Computed values

1. GaBAsSb in No. 25: PET-MAD-S 1.6 (machine-learned potential) incompressibility 78 GPa